Calculations on an O atom (bonded to 1 In, 1 Ga and 1 Zn; 2.62 Å from the defect) at an O vacancy holding one H (charge +1; as H on metal; the missing O was bonded to 1 Ga and 2 Zn; nearest metals Zn at 1.9 Å, Zn at 2.1 Å, Ga at 2.1 Å, Zn at 2.8 Å and In at 3.3 Å) in amorphous InGaZnO4 with r²SCAN (remark: not checked against measurements; a learned potential made the glass; includes a lasting rearrangement of the glass; without the cell's charged background, about 0.2 eV higher per unit of positive charge; with the core hole its sign may differ) yield an O 1s BE shift (initial state only) vs. mean O BE of the defect-free film of 0.06 eV and an initial-state O 1s core-level binding energy shift relative to the same atom in the defect-free structure of 0.30 eV.